DFT results

Sr$_{2}$Al$_{2}$O$_{5}$ (space group Pbca, no. 61) was studied in HSE, where its electronic contribution to the dielectric constant equals 2.94, its frequency of the softest optical mode at the Brillouin-zone center equals 63 1/cm and its highest zone-centre phonon wavenumber with the longitudinal-optical (LO) correction equals 869 1/cm.
Within r²SCAN, Ag2GaBSe4 (space group I-4) is found to have a r2SCAN electronic dielectric constant of 7.96.
Within HSE, Bi$_{4}$MgO$_{9}$ (space group P2/c, no. 13) is found to have a calculated energy gap of 2.59 eV.
Within r²SCAN+U, inverse spinel nickel aluminate (space group Imma, no. 74) is found to have a net magnetization of 0.00 μB per atom.
BaMnBiF (space group P4/nmm, no. 129) was studied in r²SCAN, where its atomic volume equals 25.6 Å³ per atom.
In$_{3}$SbSe$_{6}$ (space group C2/m, no. 12) was studied in DD-r²SCANH with spin-orbit coupling, where its calculated energy gap equals 1.22 eV.
Ho$_{5}$NiPb$_{3}$ (space group P6$_{3}$/mcm, no. 193) was studied in r²SCAN, where its enthalpy of formation equals -0.66 eV/atom.
Within r²SCAN, MnPdO$_{4}$ (space group P2$_{1}$/c, no. 14) is found to have a net magnetization of 0.00 μB per atom.
Within r²SCAN+rVV10, HfTeS (space group P3m1, no. 156) is found to have an unscreened plasma frequency along c of 0.11 eV and a maximum plasma frequency over all directions of 0.37 eV.
Measurements on MgCd3 (P63/mmc) find a superconducting temperature of 0.185 K (DO_19). Within isotropic Eliashberg theory in r²SCAN, D019 MgCd$_{3}$ is found to have an isotropic Eliashberg T$_{c}$ of 0.0 K.
WTeS (space group P-3m1, no. 164) was studied in strained cells' levels (r²SCAN, without spin-orbit coupling), where its deformation potential constant E$_{1}$ for electrons equals 2.0 eV.
The (211) facet of CdGaAlSe$_{4}$ (space group I-4, no. 82) was studied in r²SCAN, where its E$_{surf}$ equals 0.51 J m-2.
Within HSE, BiSbSeBr (space group R-3m, no. 166) (remark: without spin-orbit coupling) is found to have a calculated energy gap of 0.47 eV.
Within HSE, Bi2NiO6 (space group P-31m) is found to have a highest Γ-point phonon frequency without LO–TO splitting (HSE06) of 591 1/cm.
Within r²SCAN, Nb3As (space group Pm-3n) is found to have a phonon-limited resistivity at room temperature along the most conductive direction (r2SCAN, with any spin-orbit correction) of 68.57 μΩ·cm.
HfOs$_{2}$ (space group I4$_{1}$/amd, no. 141) was studied in r²SCAN+rVV10, where its net magnetization equals 0.00 μB per atom.
Within r²SCANh, tribarium tungstate (space group Fm-3m, no. 225) is found to have a calculated minimum vertical gap between the valence and conduction bands of 3.99 eV, a calculated fundamental gap including spin–orbit effects of 3.93 eV, a density of 6.67 g/cc and a ΔE vs. competing phases of 107 meV/atom.
Hg$_{2}$Cd$_{2}$ZnTe$_{5}$ (space group I-4m2, no. 119) was studied in r²SCAN+rVV10, where its net magnetization equals 0.00 μB per atom.
Within r²SCAN, the (111) facet of Cd$_{6}$PtO$_{8}$ (space group Fm-3m, no. 225) (remark: may be polar) is found to have an E$_{surf}$ of 1.36 J m-2.
potassium carbonate (space group P6$_{3}$/mmc, no. 194) was studied in rev-vdW-DF2, where its net magnetization equals 0.00 μB per atom.
Tl2SnAs2Se6 (space group P-3) was studied in r²SCAN+rVV10, where its net magnetization equals 0.00 μB per atom.
Fe$_{3}$Co$_{4}$Si (space group I4/mmm, no. 139) was studied in r²SCAN, with independent particles, where its thin-film extinction coefficient (k) at λ = 193 nm equals 1.59 and its n$_{film}$(193 nm) equals 1.70.
Experiment gives Pd5B2 (C2/c) a density of 10.684 g/cm³ (X-ray). Pd$_{5}$B$_{2}$ (space group C2/c, no. 15) was studied in r²SCAN, where its density equals 10.58 g/cc, its ΔE vs. competing phases equals 8 meV/atom, its cohesive energy equals 4.96 eV/atom and its D(E$_{F}$) equals 0.31 per eV per atom.
Within HSE, samarium manganese aluminum sulfide (Sm3MnAlS7) (space group P63) (remark: 4f levels left out) is found to have a calculated minimum vertical gap between the valence and conduction bands of 2.96 eV.
MgGa$_{10}$O$_{16}$ (space group R3m, no. 160) (temperature: 300, grain: 20) was studied in GGA-PBEsol, where its largest principal value of the PBEsol BTE lattice thermal conductivity tensor at room temperature equals 12.41 W m-1 K-1, its orientation-averaged κ$_{ph}$ at room temperature with all elements monoisotopic, from PBEsol Boltzmann transport equals 12.09 W m-1 K-1, its PBEsol-BTE ratio of four-phonon to total scattering for heat-transporting modes at room temperature equals 4.2 %, its mean free path at which the normalised cumulative κ$_{ph}$ reaches 0.5 at room temperature in PBEsol BTE calculations equals 99.4 nm, its κ$_{lat}$ (a axis, 300 K, PBEsol BTE) equals 11.80 W m-1 K-1 and its lattice thermal conductivity along the b axis at room temperature from the Boltzmann transport equation with PBEsol equals 11.80 W m-1 K-1.
Nb4SiC3 (space group P63/mmc) was studied in anisotropic Eliashberg theory in r²SCAN, where its anisotropic Eliashberg T$_{c}$ (r2SCAN, with any spin-orbit correction) equals 11.0 K.
Ba$_{3}$NiO$_{4}$ (space group R-3c, no. 167) was studied in r²SCAN (remark: the magnetic order is undecided), where its largest atomic magnetic moment equals 1.34 μB, its magnetization equals 0.16 T and its FM stabilisation energy against the most favourable competing order equals 0.0 meV per magnetic atom.
Ho$_{2}$Zn (space group I4/mmm, no. 139) was studied in vdW-DF3-opt2, where its density equals 8.98 g/cc, its ΔE vs. competing phases equals 26 meV/atom and its D(E$_{F}$) equals 1.45 per eV per atom.
Within Boltzmann equation in r²SCAN, with O's mass set to 200, V$_{8}$O (space group P4$_{2}$/mnm, no. 136) (temperature: 300, mass of: O, mass: 200.0) (remark: without scattering by electrons; metallic, and in good metals electrons carry most of the heat; the lattice part leaves out scattering by electrons, so may be too high) is found to have a κ$_{l}$,avg (300 K, BTE, r2SCAN, mass of one element modified) of 16.55 W m-1 K-1, a phonon thermal conductivity κ$_{ph}$ in the highest-κ direction at room temperature, from the Boltzmann equation with r2SCAN and a modified mass for one element of 24.33 W m-1 K-1, a minimum over directions of the lattice thermal conductivity κ$_{l}$ at room temperature from r2SCAN Boltzmann transport with mass substitution on one element of 12.66 W m-1 K-1, a κ$_{L}$,max/κ$_{L}$,min at room temperature (r²SCAN, BTE, mass of one element modified) of 1.92, an isotopically pure average lattice thermal conductivity at room temperature (r2SCAN, BTE, one element's mass changed) of 16.57 W m-1 K-1 and a r2SCAN phonon thermal conductivity in the a direction at room temperature from Boltzmann transport theory with one element's mass artificially altered of 12.66 W m-1 K-1.
When LaS (Fm-3m) is measured, the superconducting temperature is 0.87 K (NaCl type). Within isotropic Eliashberg theory in r²SCAN, NaCl-type lanthanum monosulfide is found to have an isotropic Eliashberg T$_{c}$ of 0.3 K.
The (001) facet of Sr$_{8}$Bi$_{4}$H$_{2}$O (space group I4/mmm, no. 139) was studied in r²SCAN, where its E$_{surf}$ equals 0.39 J m-2.
CuGa$_{2}$Te$_{4}$ (space group I-42m, no. 121) was studied in r²SCAN+rVV10, where its bulk modulus B equals 39 GPa.